Calculated properties

[ωB97X-D3(BJ)] reactant complex of the gas-phase abstraction Al(CH3CH(CH3)O)(CH3)2 + F → Al(CH3CH(CH3)O)(CH2)(CH3) + HF, calculated as a doublet: S − S(separated reactants) at 298 K and 1 bar = -125.0 J/(mol K), Al–F distance for the extra bond between the two reactants = 1.67 Å, Al–F Mayer BO (additional inter-reactant bond) = 1.03, overall charge on the first reactant's atoms by Hirshfeld (stockholder) partitioning = 0.32 e, α minus β electron population on the first reactant's atoms = 0.98
[ωB97X-D3(BJ)] the product complex of the gas-phase ligand exchange V(N(CH3)2)4 + AlCl3 → V(N(CH3)2)3Cl + Al(N(CH3)2)Cl2, doublet: S − S(separated reactants) at 298 K and 1 bar = -213.2 J/(mol K), N–Al distance for the extra bond between the two reactants = 1.88 Å, N–Al Mayer BO (additional inter-reactant bond) = 0.74, overall charge on the first reactant's atoms by Hirshfeld (stockholder) partitioning = 0.33 e, α minus β electron population on the first reactant's atoms = 0.97
[ωB97X-D3(BJ)] post-reaction complex for the gas-phase ligand metathesis ScBr3 + TiCl4 → ScBr2Cl + TiBrCl3, spin multiplicity 1: S − S(separated reactants) at 298 K and 1 bar = -155.1 J/(mol K), Sc–Cl distance for the extra bond between the two reactants = 2.43 Å, Sc–Cl Mayer BO (additional inter-reactant bond) = 0.58, overall charge on the first reactant's atoms by Hirshfeld (stockholder) partitioning = 0.00 e
[ωB97X-D3(BJ)] reactant complex of the gas-phase protolysis MoHCp2I + HI → MoCp2I2 + H2, spin multiplicity 1: S − S(separated reactants) at 298 K and 1 bar = -137.9 J/(mol K), overall charge on the first reactant's atoms by Hirshfeld (stockholder) partitioning = 0.04 e
[ωB97X-D3(BJ)] the product complex of the gas-phase protolysis Rh(EtCp)(chd) + HBr → Rh(chd)Br + EtCpH, singlet; EtCpH: 1-ethylcyclopentadiene, chd: 1,3-cyclohexadiene: S − S(separated reactants) at 298 K and 1 bar = -160.0 J/(mol K), overall charge on the first reactant's atoms by Hirshfeld (stockholder) partitioning = 0.30 e
[ωB97X-D3(BJ)] product complex in the Ta(SiCl3)Br4 + SiBrCl3 silylation channel of the gas-phase TaBr5 + Si2Cl6 reaction, spin multiplicity 1: S − S(separated reactants) at 298 K and 1 bar = -162.9 J/(mol K), Ta–Cl distance for the extra bond between the two reactants = 2.82 Å, Ta–Cl Mayer BO (additional inter-reactant bond) = 0.34, overall charge on the first reactant's atoms by Hirshfeld (stockholder) partitioning = -0.02 e
[ωB97X-D3(BJ)] encounter complex for gas-phase conversion of TaH3F2 and BH3 into TaH4F and BH2F by ligand exchange, spin multiplicity 1: S − S(separated reactants) at 298 K and 1 bar = -158.6 J/(mol K), Ta–B distance for the extra bond between the two reactants = 2.23 Å, Ta–B Mayer BO (additional inter-reactant bond) = 0.62, Ta–H distance for the extra bond between the two reactants = 2.03 Å, Ta–H Mayer BO (additional inter-reactant bond) = 0.32, H–B distance for the extra bond between the two reactants = 1.26 Å
[ωB97X-D3(BJ)] complex between the products Ir(CO)4 and OH of the gas-phase IrH(CO)4 + O abstraction reaction, triplet spin state: S − S(separated reactants) at 298 K and 1 bar = -90.5 J/(mol K), overall charge on the first reactant's atoms by Hirshfeld (stockholder) partitioning = 0.20 e, α minus β electron population on the first reactant's atoms = 1.01
[ωB97X-D3(BJ)] reactant complex of the gas-phase abstraction Ru(EtCp)2 + F → Ru(cyclo[C(CH2CH2)CHCHCHCH])(EtCp) + HF, calculated as a doublet: S − S(separated reactants) at 298 K and 1 bar = -110.5 J/(mol K), Ru–F distance for the extra bond between the two reactants = 2.31 Å, Ru–F Mayer BO (additional inter-reactant bond) = 0.43, overall charge on the first reactant's atoms by Hirshfeld (stockholder) partitioning = 0.41 e, α minus β electron population on the first reactant's atoms = 0.78
[ωB97X-D3(BJ)] the reactant complex of the gas-phase ligand exchange TaH2F3 + SiH4 → TaH3F2 + SiH3F, singlet: S − S(separated reactants) at 298 K and 1 bar = -133.8 J/(mol K), Ta–Si distance for the extra bond between the two reactants = 3.07 Å, Ta–Si Mayer BO (additional inter-reactant bond) = 0.26, H–Si distance for the extra bond between the two reactants = 2.24 Å, H–Si Mayer BO (additional inter-reactant bond) = 0.12, overall charge on the first reactant's atoms by Hirshfeld (stockholder) partitioning = -0.09 e
[ωB97X-D3(BJ)] post-abstraction complex for WOF4 + SiCl3 → WOF3 + SiCl3F (gas phase), calculated as a doublet: S − S(separated reactants) at 298 K and 1 bar = -142.7 J/(mol K), overall charge on the first reactant's atoms by Hirshfeld (stockholder) partitioning = -0.31 e, α minus β electron population on the first reactant's atoms = 1.00
[ωB97X-D3(BJ)] reactant complex of the gas-phase reaction Ti(N(CH3)2)4 + cyclo[NHSiH2NHSiH2] → Ti(NHSiH2NHSiH2N(CH3)2)(N(CH3)2)3, singlet; second reactant: a molecular model of a silazane ring of two Si; surface modeled: silicon nitride (remark: a structure keeps a stray imaginary mode): S − S(separated reactants) at 298 K and 1 bar = -223.4 J/(mol K)
[ωB97X-D3(BJ)] encounter complex Sb(N(CH3)2)3·O preceding the gas-phase abstraction that forms Sb(CH3NCH2)(N(CH3)2)2 + OH, triplet spin state: S − S(separated reactants) at 298 K and 1 bar = -87.7 J/(mol K), Sb–O distance for the extra bond between the two reactants = 1.83 Å, Sb–O Mayer BO (additional inter-reactant bond) = 1.51, overall charge on the first reactant's atoms by Hirshfeld (stockholder) partitioning = 0.54 e, α minus β electron population on the first reactant's atoms = 1.93
[ωB97X-D3(BJ)] reactant complex of the gas-phase oxidative addition Rh(Me-amd)(CO)2 + SiH2Cl2 → Rh(Me-amd)(SiH2Cl)Cl(CO)2, singlet; Me-amd: N,N'-dimethylacetamidinate: S − S(separated reactants) at 298 K and 1 bar = -167.6 J/(mol K), overall charge on the first reactant's atoms by Hirshfeld (stockholder) partitioning = 0.12 e
[ωB97X-D3(BJ)] reactant complex (RC) of the protolysis RuCl4(g) + H2O2(g) → Ru(OOH)Cl3(g) + HCl(g), spin multiplicity 1 (remark: a ground state's spin is unsure): S − S(separated reactants) at 298 K and 1 bar = -152.4 J/(mol K)
[ωB97X-D3(BJ)] ligand-transfer intermediate in the gas-phase reaction VOCl3 + AlH(CH3)2 → VH(O)Cl2 + Al(CH3)2Cl, singlet state, off-pathway, with both old and new bonds present: S − S(separated reactants) at 298 K and 1 bar = -166.9 J/(mol K), V–Al distance for the extra bond between the two reactants = 2.97 Å, V–Al Mayer BO (additional inter-reactant bond) = 0.22, overall charge on the first reactant's atoms by Hirshfeld (stockholder) partitioning = -0.08 e
[ωB97X-D3(BJ)] reactant complex (RC) of the gas-phase abstraction reaction Al(N(CH3)2)3 + CH3 → Al(CH3NCH2)(N(CH3)2)2 + CH4, calculated as a doublet: S − S(separated reactants) at 298 K and 1 bar = -133.9 J/(mol K), Al–C distance for the extra bond between the two reactants = 1.97 Å, Al–C Mayer BO (additional inter-reactant bond) = 1.12, overall charge on the first reactant's atoms by Hirshfeld (stockholder) partitioning = 0.23 e, α minus β electron population on the first reactant's atoms = 1.00
[ωB97X-D3(BJ)] intermediate of the gas-phase ligand exchange Cu(dmap)2 + SiH3N(CH3)2 → Cu(N(CH3)2)(dmap) + SiH3OCH(CH2N(CH3)2)(CH3), doublet, with both the old and the new bonds; dmap: 1-dimethylamino-2-propoxide: S − S(separated reactants) at 298 K and 1 bar = -208.0 J/(mol K), overall charge on the first reactant's atoms by Hirshfeld (stockholder) partitioning = 0.15 e, α minus β electron population on the first reactant's atoms = 0.92
[ωB97X-D3(BJ)] reactant complex of the protolysis reaction Zr(N(CH₃)₂)4 + HCOOH → Zr(N(CH₃)₂)3(HCOO) + HN(CH₃)₂ in the gas phase, total electron spin 0: S − S(separated reactants) at 298 K and 1 bar = -171.4 J/(mol K), overall charge on the first reactant's atoms by Hirshfeld (stockholder) partitioning = 0.14 e
[ωB97X-D3(BJ)] reactant complex (RC) of the protolysis MoCl4(g) + CH3CH2OH(g) → Mo(CH3CH2O)Cl3(g) + HCl(g), triplet spin state: S − S(separated reactants) at 298 K and 1 bar = -152.5 J/(mol K), overall charge on the first reactant's atoms by Hirshfeld (stockholder) partitioning = -0.20 e, α minus β electron population on the first reactant's atoms = 1.96
[ωB97X-D3(BJ)] reactant complex of the gas-phase ligand exchange Pt(MeCp)(CH3)3 + Al(C2H5)3 → Pt(C2H5)(MeCp)(CH3)2 + Al(C2H5)2(CH3), spin multiplicity 1: S − S(separated reactants) at 298 K and 1 bar = -213.6 J/(mol K), overall charge on the first reactant's atoms by Hirshfeld (stockholder) partitioning = 0.20 e
[ωB97X-D3(BJ)] reactant complex (RC) of the protolysis Ta(CH3O)4(OH)(g) + H2O(g) → Ta(CH3O)3(OH)2(g) + CH3OH(g), spin multiplicity 1: S − S(separated reactants) at 298 K and 1 bar = -140.0 J/(mol K), overall charge on the first reactant's atoms by Hirshfeld (stockholder) partitioning = -0.16 e